Relaxed structures from a DFT study of As on Si's site next to C on O's site in SiO2 (P3221)

They can include metastable forms and reference structures, such as a clean host or a free molecule. Learned potentials proposed many of the starting structures, and made any amorphous part.

A periodic cell (AsCO95Si47, charge +3, net moment 0.8 μB), relaxed in HSE06:
144
Lattice="-12.2981 4.2602 0 -2.4596 -12.7805 0 7.3788 4.2602 10.8321" pbc="T T T"
Si -8.518 -6.251 0.037
Si -3.651 -6.221 0.067
As -13.145 -7.541 0.428
C -2.386 -10.217 0.511
O -7.023 -6.063 0.604
O -2.145 -6.07 0.597
O -9.518 -1.763 0.64
O -7.149 2.541 0.642
O -4.901 -10.063 0.711
O -11.919 -6.356 0.73
O -4.717 -1.728 0.726
O -12.061 2.527 0.736
O -2.249 -2.559 0.986
O -11.974 -2.484 1.123
O -7.118 -2.537 1.133
O -4.754 1.648 1.078
O -9.59 1.762 1.101
O -9.406 -6.763 1.291
O -4.594 -6.735 1.254
Si -3.878 -10.521 1.817
Si -6.082 -6.502 1.845
Si -1.125 -6.51 1.776
Si -8.592 -2.289 1.839
Si -3.598 -2.252 1.791
Si -11 1.983 1.836
Si -6.153 2.003 1.792
Si -10.846 -6.632 1.963
O -1.584 0.764 2.333
O -1.598 -7.928 2.395
O -6.58 -7.866 2.532
O -9.103 -3.658 2.474
O -4.128 -3.596 2.477
O -11.482 0.587 2.452
O -6.699 0.645 2.452
O -11.333 -8.018 2.629
O -1.091 -5.394 2.931
O -6.042 -5.327 2.948
O -3.389 -1.084 2.868
O -5.99 3.116 2.933
O -3.529 -9.547 2.994
O -10.943 -5.428 3.01
O -8.424 -1.188 2.986
O 1.441 -1.153 2.99
Si -2.486 0.062 3.532
Si -7.552 -8.532 3.637
Si -2.519 -8.438 3.617
Si -0.148 -4.27 3.602
Si -5.089 -4.22 3.62
Si -7.556 0.011 3.648
Si -10.016 -4.279 3.662
Si -9.923 4.192 3.734
O -3.453 -7.266 4.154
O -6.012 -3.06 4.247
O -1.06 -3.092 4.205
O -3.449 1.17 4.184
O 1.451 1.151 4.244
O -8.541 -7.426 4.266
O -10.972 -3.152 4.291
O -8.545 1.09 4.309
O -1.5 -0.551 4.638
O -1.637 -9.128 4.76
O -9.061 -4.899 4.796
O 0.763 -4.898 4.769
O -4.165 -4.834 4.784
O -6.593 -0.58 4.793
O -4.204 3.588 4.814
O -9.101 3.557 4.96
Si -1.073 -1.943 5.338
Si -8.551 -6.297 5.418
Si 1.277 -6.268 5.429
Si -3.581 -6.215 5.365
Si -6.055 -1.96 5.425
Si -3.628 2.211 5.416
Si 1.329 2.266 5.416
Si -8.575 2.148 5.531
O -7.061 -6.096 5.986
O -2.126 -5.99 6.001
O -9.531 -1.782 6.009
O 0.383 -1.749 6.001
O -4.602 -1.713 6.059
O -2.191 2.462 6.088
O 2.768 2.511 6.093
O -7.11 2.307 6.171
O -4.572 -6.832 6.473
O -2.103 -2.366 6.497
O -4.628 1.615 6.549
O 0.295 1.765 6.544
O 0.311 -6.707 6.642
O -7.053 -2.455 6.599
O -7.072 6.019 6.615
O 2.752 -2.634 6.712
Si -6.027 -6.601 7.107
Si -1.183 -6.493 7.204
Si -8.543 -2.289 7.163
Si 1.265 -2.278 7.241
Si -3.547 -2.21 7.171
Si -1.151 1.979 7.218
Si 3.772 2.013 7.249
Si -6.021 1.923 7.285
O -4.003 -3.662 7.736
O -1.69 -7.89 7.829
O -9.032 -3.652 7.843
O -4.063 4.819 7.798
O 0.643 -3.613 7.871
O -1.611 0.592 7.898
O 3.23 0.646 7.916
O -6.517 0.581 8.12
O -5.918 -5.449 8.237
O 3.753 -5.403 8.344
O -1.243 -5.37 8.361
O -3.494 -1.163 8.394
O 1.357 -1.14 8.389
O -5.93 3.095 8.377
O -1.087 3.109 8.371
O 3.846 3.12 8.425
Si -4.97 -4.315 8.818
Si 4.534 -4.184 8.944
Si 2.337 -8.511 9.017
Si -0.32 -4.226 9.004
Si -2.569 -0.017 9.044
Si 2.291 -0.014 9.038
Si -4.994 4.26 8.982
Si -0.175 4.279 8.976
O -5.899 -3.16 9.531
O -3.516 1.147 9.644
O -5.898 5.443 9.597
O -1.105 5.429 9.614
O 1.43 -7.346 9.655
O -1.217 -3.077 9.679
O 3.703 -3.115 9.732
O 1.35 1.152 9.681
O -4.192 -4.865 10.154
O 0.581 -4.887 10.162
O 3.206 -0.604 10.228
O -4.078 3.664 10.169
O 0.739 3.664 10.173
O 5.763 3.678 10.174
O -1.691 -0.598 10.273
O 5.179 -5.171 10.477
Si 1.113 -6.253 10.779
Si -3.597 2.268 10.792
Si 1.27 2.301 10.801
Si 6.234 2.256 10.779
Si -1.19 6.509 10.797

A periodic cell (AsCO95Si47, charge +2, net moment 1 μB), relaxed in HSE06:
144
Lattice="-12.2981 4.2602 0 -2.4596 -12.7805 0 7.3788 4.2602 10.8321" pbc="T T T"
Si -8.514 -6.253 0.027
Si -6.092 -1.976 0.008
Si -3.652 -6.203 0.062
As -13.142 -7.543 0.442
C -2.388 -10.222 0.512
O -7.021 -6.072 0.599
O -2.146 -6.064 0.596
O -9.505 -1.769 0.65
O -4.621 -1.733 0.616
O -7.142 2.526 0.649
O -4.907 -10.085 0.7
O -11.916 -6.355 0.729
O -12.029 2.542 0.705
O -2.181 -2.578 1.064
O -11.976 -2.488 1.119
O -4.755 1.632 1.098
O -9.579 1.75 1.105
O -7.062 -2.464 1.203
O -9.401 -6.778 1.278
O -4.592 -6.724 1.25
Si -3.884 -10.53 1.811
Si -6.08 -6.495 1.843
Si -1.121 -6.51 1.769
Si -8.529 -2.265 1.833
Si -3.601 -2.246 1.75
Si -10.994 1.986 1.824
Si -6.159 1.98 1.808
Si -10.835 -6.625 1.958
O -1.581 0.759 2.336
O -1.605 -7.927 2.388
O -11.505 0.604 2.444
O -6.572 -7.868 2.525
O -9.058 -3.648 2.469
O -4.147 -3.577 2.461
O -6.714 0.636 2.479
O -11.325 -8.006 2.633
O -3.41 -1.077 2.848
O -1.088 -5.403 2.934
O -5.985 3.112 2.932
O -3.54 -9.544 2.98
O -10.918 -5.411 2.99
O -6.044 -5.328 2.951
O -8.508 -1.17 3.02
O 1.45 -1.147 2.977
Si -2.498 0.047 3.522
Si -7.546 -8.533 3.628
Si -2.528 -8.436 3.607
Si -9.983 -4.259 3.638
Si -0.15 -4.272 3.6
Si -5.095 -4.203 3.605
Si -7.601 -0.009 3.657
Si -9.922 4.199 3.729
O -3.464 -7.269 4.146
O -1.066 -3.111 4.228
O -3.444 1.167 4.185
O 1.44 1.156 4.223
O -8.531 -7.422 4.253
O -10.958 -3.151 4.277
O -6.022 -3.067 4.266
O -8.552 1.11 4.321
O -1.509 -0.567 4.627
O -1.651 -9.131 4.751
O -9.059 -4.898 4.793
O 0.774 -4.898 4.758
O -4.165 -4.831 4.766
O -6.633 -0.583 4.816
O -4.198 3.587 4.808
O -9.11 3.573 4.963
Si -1.082 -1.951 5.345
Si -8.56 -6.298 5.412
Si 1.281 -6.272 5.416
Si -3.594 -6.211 5.352
Si -6.076 -1.961 5.431
Si -3.626 2.209 5.414
Si 1.319 2.262 5.406
Si -8.577 2.164 5.537
O -7.077 -6.099 5.999
O -2.142 -6 5.997
O -9.539 -1.793 6.029
O 0.372 -1.756 6.013
O -4.623 -1.705 6.07
O -2.198 2.465 6.096
O 2.757 2.501 6.079
O -7.113 2.334 6.177
O -4.587 -6.832 6.457
O -2.12 -2.358 6.503
O -4.636 1.617 6.541
O 0.282 1.751 6.523
O 0.299 -6.712 6.616
O -7.061 -2.466 6.617
O -7.087 6 6.592
O 2.754 -2.615 6.723
Si -6.035 -6.606 7.109
Si -1.19 -6.503 7.194
Si -8.55 -2.301 7.179
Si -3.564 -2.201 7.177
Si -1.151 1.976 7.223
Si 3.757 1.988 7.237
Si 1.265 -2.266 7.257
Si -6.024 1.931 7.283
O -4.01 -3.657 7.745
O -1.684 -7.895 7.831
O -4.066 4.818 7.808
O -9.031 -3.658 7.874
O 0.661 -3.617 7.881
O -1.623 0.589 7.892
O 3.22 0.62 7.891
O -6.53 0.583 8.107
O -5.913 -5.455 8.239
O -1.241 -5.367 8.34
O 3.745 -5.404 8.353
O -3.509 -1.155 8.4
O 1.343 -1.135 8.401
O -5.92 3.087 8.39
O -1.069 3.104 8.37
O 3.845 3.106 8.399
Si -4.966 -4.325 8.827
Si 4.523 -4.177 8.936
Si 2.32 -8.538 9.027
Si -0.315 -4.235 9
Si -2.578 -0.008 9.048
Si 2.268 0.017 9.043
Si -4.987 4.253 9.001
Si -0.146 4.256 8.997
O -5.9 -3.176 9.545
O -3.522 1.152 9.648
O -5.9 5.43 9.614
O -1.091 5.415 9.612
O 1.409 -7.369 9.656
O -1.211 -3.083 9.672
O 3.702 -3.115 9.739
O 1.334 1.153 9.688
O -4.18 -4.882 10.154
O 0.565 -4.914 10.163
O 3.212 -0.597 10.21
O -4.065 3.663 10.18
O 0.77 3.662 10.184
O 5.736 3.651 10.191
O -1.699 -0.609 10.267
O 5.182 -5.176 10.48
Si 1.098 -6.279 10.783
Si 6.236 2.24 10.804
Si -3.567 2.27 10.813
Si -1.179 6.489 10.797

A periodic cell (AsCO95Si47, charge +1), relaxed in HSE06:
144
Lattice="-12.2981 4.2602 0 -2.4596 -12.7805 0 7.3788 4.2602 10.8321" pbc="T T T"
Si -8.534 -6.25 0.033
Si -6.088 -1.991 0.004
Si -3.644 -6.218 0.062
C -2.311 -10.332 0.484
As -13.202 -7.491 0.485
O -7.033 -6.087 0.597
O -2.148 -6.041 0.621
O -9.501 -1.787 0.635
O -4.621 -1.741 0.612
O -7.099 2.488 0.63
O -4.908 -9.989 0.673
O -12.053 2.512 0.738
O -11.973 -6.266 0.839
O -2.197 -2.602 1.057
O -11.974 -2.489 1.11
O -4.714 1.658 1.136
O -9.564 1.819 1.068
O -7.06 -2.461 1.203
O -9.423 -6.745 1.284
O -4.597 -6.712 1.257
Si -3.812 -10.475 1.709
Si -6.085 -6.493 1.842
Si -1.11 -6.49 1.776
Si -8.53 -2.261 1.829
Si -3.601 -2.238 1.752
Si -10.963 2.012 1.823
Si -6.135 1.985 1.817
Si -10.857 -6.603 1.983
O -1.619 0.824 2.279
O -1.588 -7.89 2.423
O -6.574 -7.856 2.546
O -9.05 -3.635 2.487
O -4.158 -3.555 2.481
O -11.423 0.609 2.453
O -6.683 0.639 2.492
O -11.26 -8.002 2.68
O -3.399 -1.052 2.823
O -3.529 -9.532 2.948
O -1.048 -5.365 2.922
O -6.06 -5.312 2.94
O -6 3.133 2.935
O 1.487 -1.156 3.006
O -8.514 -1.144 2.993
O -10.886 -5.415 3.058
Si -2.494 0.101 3.471
Si -7.554 -8.524 3.643
Si -2.538 -8.439 3.601
Si -5.109 -4.198 3.61
Si -0.104 -4.243 3.59
Si -7.603 0.004 3.649
Si -9.964 -4.245 3.666
Si -9.882 4.202 3.737
O -3.486 -7.283 4.157
O -1.022 -3.067 4.189
O -3.469 1.165 4.187
O 1.47 1.158 4.222
O -8.519 -7.399 4.276
O -10.943 -3.131 4.292
O -6.038 -3.07 4.282
O -8.548 1.132 4.301
O -1.49 -0.522 4.566
O -1.66 -9.133 4.752
O -9.025 -4.862 4.823
O 0.78 -4.877 4.776
O -4.177 -4.84 4.76
O -6.665 -0.588 4.818
O -4.227 3.579 4.826
O -9.088 3.578 4.992
Si -1.085 -1.902 5.302
Si -8.549 -6.274 5.434
Si 1.286 -6.253 5.432
Si -3.605 -6.216 5.353
Si -6.1 -1.957 5.441
Si -3.656 2.194 5.423
Si 1.318 2.262 5.398
Si -8.59 2.149 5.55
O -7.07 -6.083 6.03
O -2.142 -6.005 5.978
O -9.539 -1.78 6.048
O 0.342 -1.703 6.023
O -4.646 -1.665 6.059
O -2.224 2.455 6.102
O 2.741 2.515 6.102
O -7.144 2.267 6.238
O -2.151 -2.325 6.428
O -4.585 -6.82 6.478
O 0.268 1.734 6.497
O 0.294 -6.698 6.624
O -7.072 -2.465 6.629
O -4.659 1.593 6.552
O -7.093 6.027 6.602
O 2.695 -2.643 6.682
Si -6.026 -6.583 7.145
Si -3.578 -2.19 7.144
Si -1.201 -6.5 7.187
Si -8.553 -2.272 7.212
Si 1.235 -2.261 7.245
Si -1.158 1.961 7.206
Si -6.039 1.874 7.337
Si 3.751 2.005 7.251
O -4.025 -3.65 7.676
O -1.69 -7.896 7.82
O -4.062 4.83 7.822
O 3.259 -7.9 7.893
O 0.6 -3.6 7.866
O -1.62 0.574 7.879
O 3.226 0.633 7.905
O -6.494 0.551 8.202
O -5.899 -5.438 8.271
O -1.276 -5.362 8.328
O 3.741 -5.375 8.359
O -3.494 -1.167 8.386
O 1.355 -1.142 8.398
O -5.913 3.081 8.393
O -1.056 3.081 8.356
O 3.837 3.125 8.411
Si -4.919 -4.304 8.834
Si 2.32 -8.525 9.047
Si -0.356 -4.23 8.995
Si -2.577 -0.016 9.038
Si 2.278 0.005 9.047
Si -4.987 4.248 9.003
Si -0.138 4.235 8.986
Si 4.599 -4.268 9.093
O -5.812 -3.149 9.554
O -3.518 1.152 9.631
O -5.903 5.421 9.618
O -1.092 5.356 9.632
O 1.413 -7.362 9.69
O -1.243 -3.078 9.676
O 1.33 1.127 9.696
O 3.736 -3.117 9.751
O -4.01 -4.901 10.032
O 0.521 -4.916 10.15
O 3.218 -0.605 10.215
O 0.794 3.641 10.159
O 5.733 3.638 10.199
O -4.059 3.659 10.179
O -1.693 -0.599 10.26
O 5.198 -5.214 10.424
Si 1.113 -6.245 10.799
Si 6.232 2.226 10.813
Si -3.566 2.261 10.802
Si -1.138 6.499 10.758

A periodic cell (AsCO95Si47, net moment 1 μB), relaxed in HSE06:
144
Lattice="-12.2981 4.2602 0 -2.4596 -12.7805 0 7.3788 4.2602 10.8321" pbc="T T T"
Si -8.537 -6.264 0.042
Si -3.644 -6.243 0.019
Si -6.093 -1.99 0.004
C -2.332 -10.303 0.505
As -13.296 -7.384 0.453
O -7.026 -6.089 0.578
O -2.161 -6.051 0.616
O -9.516 -1.807 0.63
O -4.629 -1.745 0.615
O -7.114 2.526 0.624
O -12.054 2.477 0.733
O -4.972 -9.938 0.796
O -11.912 -6.282 0.755
O -2.202 -2.611 1.047
O -11.987 -2.504 1.118
O -4.753 1.619 1.089
O -9.56 1.828 1.065
O -4.599 -6.754 1.214
O -7.07 -2.459 1.201
O -9.395 -6.747 1.315
Si -3.75 -10.468 1.682
Si -3.596 -2.233 1.749
Si -6.073 -6.508 1.817
Si -1.131 -6.504 1.775
Si -8.542 -2.272 1.824
Si -10.958 2.015 1.822
Si -6.149 1.981 1.791
Si -10.871 -6.604 1.942
O -1.593 0.818 2.262
O -1.602 -7.87 2.475
O -6.592 -7.847 2.542
O -9.05 -3.65 2.48
O -4.146 -3.545 2.491
O -11.392 0.605 2.462
O -6.724 0.639 2.454
O -11.268 -7.991 2.671
O -3.386 -1.043 2.81
O -6.032 -5.32 2.909
O -1.047 -5.347 2.896
O -5.982 3.108 2.928
O -3.557 -9.56 2.993
O -10.905 -5.415 3.03
O -8.533 -1.155 2.988
O 1.482 -1.156 3.007
Si -2.469 0.114 3.444
Si -7.55 -8.539 3.638
Si -2.567 -8.464 3.614
Si -5.101 -4.206 3.602
Si -0.092 -4.249 3.58
Si -7.615 -0.002 3.629
Si -9.969 -4.268 3.653
Si -9.883 4.208 3.726
O -3.515 -7.307 4.186
O -1.001 -3.066 4.181
O -3.455 1.16 4.176
O 1.471 1.15 4.244
O -8.53 -7.442 4.297
O -10.912 -3.141 4.311
O -6.044 -3.089 4.273
O -8.555 1.119 4.295
O -1.484 -0.523 4.556
O -1.671 -9.135 4.775
O -9.021 -4.898 4.795
O 0.777 -4.897 4.77
O -4.175 -4.849 4.755
O -6.652 -0.596 4.775
O -4.21 3.572 4.817
O -9.077 3.573 4.972
Si -1.084 -1.9 5.291
Si -8.551 -6.297 5.433
Si 1.301 -6.258 5.444
Si -3.609 -6.223 5.362
Si -6.103 -1.961 5.423
Si -3.65 2.182 5.413
Si 1.314 2.261 5.409
Si -8.591 2.144 5.539
O -7.068 -6.102 6.022
O -2.14 -6.009 5.975
O -4.647 -1.672 6.035
O 0.329 -1.693 6.033
O -9.543 -1.752 6.087
O -2.226 2.442 6.112
O 2.737 2.519 6.114
O -7.147 2.25 6.228
O -2.159 -2.339 6.402
O -4.58 -6.797 6.509
O -4.663 1.582 6.53
O 0.271 1.729 6.516
O 0.294 -6.71 6.623
O -7.079 -2.457 6.604
O -7.094 6.038 6.615
O 2.678 -2.642 6.657
Si -3.584 -2.204 7.123
Si -6.031 -6.57 7.159
Si -1.2 -6.502 7.184
Si 1.234 -2.256 7.246
Si -8.537 -2.247 7.245
Si -1.159 1.956 7.216
Si -6.044 1.842 7.331
Si 3.751 2.025 7.266
O -4.033 -3.663 7.651
O -1.693 -7.895 7.823
O -4.054 4.838 7.836
O -9.026 -3.643 7.875
O 0.594 -3.588 7.872
O -1.617 0.572 7.897
O 3.236 0.653 7.929
O -6.474 0.529 8.189
O -5.931 -5.412 8.271
O -1.268 -5.364 8.323
O 3.789 -5.39 8.408
O -3.486 -1.179 8.361
O 1.366 -1.131 8.391
O -5.906 3.072 8.363
O -1.062 3.086 8.359
O 3.833 3.159 8.412
Si -4.944 -4.271 8.83
Si 2.348 -8.509 9.048
Si -0.352 -4.235 9.002
Si -2.586 -0.034 9.039
Si -4.99 4.23 8.995
Si -0.144 4.24 8.99
Si 2.282 0.01 9.06
Si 4.667 -4.295 9.179
O -5.812 -3.091 9.503
O 3.746 -3.056 9.642
O -3.53 1.129 9.632
O -5.913 5.391 9.617
O -1.092 5.36 9.639
O 1.481 -7.333 9.714
O -1.252 -3.094 9.686
O 1.32 1.132 9.695
O -4.024 -4.896 10.003
O 0.527 -4.92 10.15
O 3.202 -0.592 10.242
O -4.069 3.634 10.173
O 0.79 3.642 10.16
O 5.747 3.61 10.179
O -1.703 -0.617 10.261
O 5.24 -4.957 10.561
Si -1.149 6.524 10.747
Si 1.138 -6.231 10.83
Si -3.586 2.236 10.804
Si 6.235 2.207 10.805

A periodic cell (AsCO95Si47, charge -2, net moment 1 μB), relaxed in HSE06:
144
Lattice="-12.2981 4.2602 0 -2.4596 -12.7805 0 7.3788 4.2602 10.8321" pbc="T T T"
Si -6.217 -10.485 0.045
Si -6.102 -1.982 0.014
Si -8.538 -6.277 0.058
As -13.437 -7.293 0.443
C -2.373 -10.271 0.506
O -11.843 -6.323 0.643
O -7.018 -6.084 0.569
O -2.173 -6.031 0.614
O -9.534 -1.82 0.632
O -4.639 -1.74 0.63
O -7.134 2.567 0.626
O -12.062 2.428 0.734
O -5.042 -9.934 0.955
O -2.215 -2.629 1.043
O -4.805 1.574 1.037
O -12.005 -2.522 1.115
O -9.561 1.835 1.066
O -4.599 -6.774 1.19
O -7.082 -2.461 1.205
O -9.366 -6.751 1.352
Si -3.69 -10.473 1.675
Si -6.065 -6.514 1.804
Si -1.154 -6.518 1.769
Si -8.558 -2.285 1.825
Si -3.596 -2.231 1.756
Si -10.959 2.011 1.825
Si -6.169 1.978 1.77
Si -10.895 -6.611 1.881
O -1.555 0.797 2.269
O -6.771 0.639 2.422
O -1.633 -7.859 2.497
O -6.605 -7.836 2.541
O -9.057 -3.669 2.469
O -4.145 -3.541 2.501
O -11.362 0.59 2.471
O -11.281 -7.988 2.652
O -3.37 -1.044 2.814
O -6.017 -5.328 2.9
O -1.044 -5.346 2.88
O -5.959 3.082 2.922
O -10.934 -5.425 2.995
O -8.549 -1.173 2.995
O 1.467 -1.16 3.009
O -3.595 -9.591 3.053
Si -2.436 0.115 3.436
Si -7.54 -8.555 3.636
Si -2.59 -8.494 3.621
Si -9.988 -4.301 3.631
Si -0.08 -4.264 3.573
Si -5.097 -4.214 3.606
Si -7.626 -0.012 3.618
Si -9.893 4.217 3.704
O -3.52 -7.323 4.218
O -0.981 -3.074 4.172
O -3.436 1.147 4.175
O -8.533 -7.487 4.324
O -10.908 -3.165 4.31
O -6.052 -3.108 4.279
O -8.567 1.098 4.299
O 1.466 1.141 4.269
O -1.475 -0.533 4.568
O -6.626 -0.599 4.736
O -1.663 -9.132 4.785
O -9.029 -4.936 4.764
O -4.165 -4.855 4.755
O 0.775 -4.923 4.77
O -4.181 3.566 4.805
O -9.074 3.571 4.943
Si -1.074 -1.914 5.29
Si -8.551 -6.317 5.433
Si 1.308 -6.282 5.444
Si -3.605 -6.227 5.377
Si -6.096 -1.961 5.414
Si -3.632 2.173 5.404
Si 1.318 2.264 5.416
Si -8.587 2.15 5.524
O -7.066 -6.105 6.015
O -2.136 -6.003 5.993
O -4.633 -1.686 6.017
O 0.335 -1.705 6.042
O -9.544 -1.763 6.092
O -2.216 2.436 6.123
O 2.745 2.528 6.118
O -7.132 2.269 6.188
O -2.149 -2.37 6.392
O -4.579 -6.781 6.532
O -4.656 1.578 6.513
O 0.284 1.74 6.541
O 0.296 -6.737 6.62
O -7.078 -2.43 6.595
O -7.088 6.051 6.633
O 2.692 -2.626 6.655
Si -3.578 -2.23 7.112
Si -6.035 -6.547 7.173
Si -1.189 -6.507 7.193
Si -1.153 1.957 7.231
Si -8.525 -2.222 7.263
Si 1.25 -2.249 7.256
Si -6.045 1.837 7.305
Si 3.757 2.055 7.28
O -4.016 -3.693 7.63
O -1.695 -7.896 7.834
O -4.049 4.853 7.847
O -8.996 -3.632 7.883
O 0.621 -3.58 7.898
O -1.602 0.571 7.915
O 3.248 0.685 7.957
O -6.482 0.531 8.152
O -5.951 -5.386 8.275
O -1.228 -5.373 8.337
O -3.467 -1.192 8.337
O -5.904 3.074 8.332
O 3.78 -5.355 8.406
O 1.375 -1.107 8.387
O -1.069 3.092 8.374
O 3.834 3.209 8.406
Si -4.968 -4.223 8.832
Si -0.322 -4.239 9.025
Si -2.585 -0.054 9.04
Si -4.992 4.219 8.986
Si -0.151 4.249 9.002
Si 2.378 -8.486 9.06
Si 2.284 0.029 9.072
Si 4.673 -4.268 9.195
O -5.797 -3.012 9.437
O 3.74 -2.98 9.563
O -3.535 1.107 9.629
O -5.93 5.363 9.618
O -1.095 5.372 9.647
O 1.541 -7.303 9.743
O -1.245 -3.112 9.703
O 1.307 1.15 9.694
O -4.044 -4.885 9.987
O 0.558 -4.913 10.177
O -4.075 3.612 10.163
O 5.745 3.576 10.173
O 0.78 3.653 10.176
O -1.704 -0.634 10.265
O 3.182 -0.563 10.275
O 5.206 -4.801 10.613
Si -1.166 6.554 10.741
Si 3.731 -1.979 10.828
Si -3.604 2.212 10.801
Si 6.229 2.183 10.804

A periodic cell (AsCO95Si47, charge -1), relaxed in HSE06:
144
Lattice="-12.2981 4.2602 0 -2.4596 -12.7805 0 7.3788 4.2602 10.8321" pbc="T T T"
Si -8.581 -6.21 0.013
Si -11.064 -1.998 0.012
Si -6.086 -2.006 0.008
Si -8.56 2.266 0.03
Si -1.166 -1.977 0.063
O -4.677 -10.417 0.481
O -12.072 -6.008 0.697
O -7.143 -5.958 0.682
O -2.199 -6.035 0.658
O -9.609 -1.755 0.664
O -4.642 -1.81 0.681
O -11.99 2.404 0.731
O -7.105 2.548 0.658
As -1.311 0.949 0.826
O -2.184 -11.213 0.99
O -9.602 -6.753 1.135
O -4.69 -6.74 1.103
O -12.06 -2.546 1.148
O -7.134 -2.495 1.131
O -4.676 1.743 1.083
O -2.164 -2.632 1.178
O -9.517 1.758 1.221
Si -1.221 -6.591 1.827
Si -11.037 -6.514 1.826
Si -6.11 -6.503 1.803
Si -8.577 -2.252 1.798
Si -3.604 -2.303 1.816
Si -6.096 2.005 1.793
Si -10.97 1.961 1.883
O -1.745 -7.956 2.442
O -6.658 -7.88 2.414
O -1.503 0.413 2.423
O -6.618 0.621 2.425
O -11.535 -7.904 2.46
O -4.14 -3.662 2.488
O -9.083 -3.63 2.453
O -11.453 0.571 2.526
O -1.098 -5.424 2.948
O -3.524 -1.15 2.95
O -10.928 -5.403 2.985
O -6.002 -5.418 2.992
O 1.384 -1.156 3.021
O -8.471 -1.138 2.962
O -5.986 3.093 2.971
O -3.719 -9.72 3.143
Si -2.748 -8.624 3.595
Si -7.524 -8.526 3.602
Si -9.993 -4.262 3.625
Si -5.075 -4.275 3.644
Si -0.181 -4.294 3.614
Si -7.528 -0.004 3.602
Si -2.559 -0.013 3.575
Si -9.991 4.271 3.647
O -3.479 -7.283 4.234
O -6.028 -3.122 4.246
O -1.1 -3.117 4.226
O -3.477 1.151 4.188
O -8.483 -7.408 4.261
O -10.914 -3.128 4.293
O -8.454 1.132 4.263
O 1.417 1.157 4.311
O -6.573 -0.621 4.747
O -1.662 -9.075 4.782
O -9.028 -4.893 4.751
O 0.705 -4.899 4.812
O -4.167 -4.844 4.842
O -1.659 -0.614 4.768
O -9.026 3.638 4.775
O -4.125 3.651 4.756
Si -8.536 -6.277 5.41
Si 1.278 -6.259 5.437
Si -3.589 -6.244 5.419
Si -6.082 -2.008 5.406
Si -1.136 -1.999 5.388
Si -8.518 2.258 5.417
Si -3.563 2.269 5.354
Si 1.294 2.333 5.416
O -7.074 -6.061 6.047
O 0.325 -1.776 6.024
O -9.558 -1.673 6.031
O -2.16 -5.95 6.113
O -4.633 -1.799 6.075
O -7.067 2.498 6.056
O -2.171 2.516 6.105
O 2.748 2.567 6.102
O -7.115 -2.485 6.545
O -4.609 1.751 6.493
O -4.595 -6.767 6.581
O 0.295 -6.753 6.612
O -2.132 -2.469 6.562
O 2.774 -2.497 6.579
O 0.308 1.795 6.589
O -7.092 6.044 6.57
Si -6.048 -6.51 7.208
Si -3.584 -2.254 7.213
Si -8.567 -2.213 7.184
Si 1.316 -2.239 7.207
Si -6.028 2.026 7.196
Si -1.142 2.027 7.232
Si 3.763 2.049 7.237
Si -1.157 -6.48 7.251
O 3.135 -7.83 7.788
O -1.689 -7.848 7.908
O -4.009 -3.659 7.873
O 0.786 -3.602 7.878
O -1.653 0.645 7.892
O -6.548 0.663 7.886
O 3.245 0.657 7.863
O -4.087 4.923 7.926
O 3.852 -5.36 8.346
O -5.983 -5.336 8.314
O 1.377 -1.105 8.35
O -5.965 3.176 8.329
O -1.08 -5.353 8.409
O -3.534 -1.114 8.357
O -1.073 3.137 8.406
O 3.883 3.119 8.437
Si 2.246 -8.4 9.031
Si -5.02 -4.243 8.981
Si -0.171 -4.187 9.033
Si -7.52 0.036 9.011
Si -2.628 0.042 9.021
Si 2.314 0.026 9.012
Si -5.08 4.319 9.043
Si -0.146 4.276 9.053
O 1.169 -7.239 9.457
O -5.905 -3.021 9.532
O 3.825 -3.095 9.642
O -1.105 -3.032 9.649
O -3.58 1.184 9.641
O 1.365 1.147 9.67
O -1.095 5.394 9.721
O -6.008 5.49 9.653
O -4.193 -4.892 10.205
O 0.737 -4.775 10.238
O -6.626 -0.61 10.188
O -1.738 -0.568 10.222
O 3.244 -0.608 10.165
O 0.802 3.649 10.2
O -4.211 3.658 10.233
C 5.696 3.939 10.454
Si 1.18 -6.24 10.721
Si -6.077 -2 10.766
Si 3.74 -1.994 10.821
